{"formula": "tetragonal Ba3In2O6", "sg": "I4/mmm", "xc": "G0W0@r²SCAN (with r²SCAN's spin-orbit coupling added)", "minimum vertical band gap from one-shot GW with spin-orbit coupling [eV]": 3.08, "computed Eg,dir − Eg (G0W0+SOC) [eV]": 0.55}
{"formula": "weberite Sr2Sb2O7", "xc": "G0W0@r²SCAN (with r²SCAN's spin-orbit coupling added)", "minimum vertical band gap from one-shot GW with spin-orbit coupling [eV]": 4.36, "computed Eg,dir − Eg (G0W0+SOC) [eV]": 0.31}
{"formula": "AgV3O8", "sg": "P21/m", "xc": "G0W0@r²SCAN (with r²SCAN's spin-orbit coupling added)", "minimum vertical band gap from one-shot GW with spin-orbit coupling [eV]": 1.91, "computed Eg,dir − Eg (G0W0+SOC) [eV]": 0.08}
{"formula": "SiTe", "sg": "Cmc21", "xc": "G0W0@r²SCAN (with r²SCAN's spin-orbit coupling added)", "minimum vertical band gap from one-shot GW with spin-orbit coupling [eV]": 1.32, "computed Eg,dir − Eg (G0W0+SOC) [eV]": 0.19}
{"formula": "monoclinic Ga5P3Te3", "sg": "Cm", "xc": "G0W0@r²SCAN (with r²SCAN's spin-orbit coupling added)", "minimum vertical band gap from one-shot GW with spin-orbit coupling [eV]": 1.26, "computed Eg,dir − Eg (G0W0+SOC) [eV]": 0.00}
{"formula": "monoclinic ScSbS3", "sg": "P2_1/m", "xc": "G0W0@r²SCAN (with r²SCAN's spin-orbit coupling added)", "minimum vertical band gap from one-shot GW with spin-orbit coupling [eV]": 2.14, "computed Eg,dir − Eg (G0W0+SOC) [eV]": 0.36}
{"formula": "monoclinic CdSbAs", "sg": "C2", "xc": "G0W0@r²SCAN (with r²SCAN's spin-orbit coupling added)", "minimum vertical band gap from one-shot GW with spin-orbit coupling [eV]": 0.88, "computed Eg,dir − Eg (G0W0+SOC) [eV]": 0.32}
{"formula": "tetragonal PbZrO4", "sg": "I4_1/a", "xc": "G0W0@r²SCAN (with r²SCAN's spin-orbit coupling added)", "minimum vertical band gap from one-shot GW with spin-orbit coupling [eV]": 3.09, "computed Eg,dir − Eg (G0W0+SOC) [eV]": 0.00}
{"formula": "monoclinic Rb2ZrTe3", "sg": "P2_1/c", "xc": "G0W0@r²SCAN (with r²SCAN's spin-orbit coupling added)", "minimum vertical band gap from one-shot GW with spin-orbit coupling [eV]": 0.93, "computed Eg,dir − Eg (G0W0+SOC) [eV]": 0.00}
{"formula": "GaAlSb2", "sg": "R3m", "xc": "G0W0@r²SCAN (with r²SCAN's spin-orbit coupling added)", "minimum vertical band gap from one-shot GW with spin-orbit coupling [eV]": 0.88, "computed Eg,dir − Eg (G0W0+SOC) [eV]": 0.00}
{"formula": "orthorhombic ordered Ga0.2Al0.8Sb", "sg": "Imm2", "xc": "G0W0@r²SCAN (with r²SCAN's spin-orbit coupling added)", "minimum vertical band gap from one-shot GW with spin-orbit coupling [eV]": 1.80, "computed Eg,dir − Eg (G0W0+SOC) [eV]": 0.23}
{"formula": "monoclinic RbHg2Br5", "sg": "P2_1/m", "xc": "G0W0@r²SCAN (with r²SCAN's spin-orbit coupling added)", "minimum vertical band gap from one-shot GW with spin-orbit coupling [eV]": 3.87, "computed Eg,dir − Eg (G0W0+SOC) [eV]": 0.00}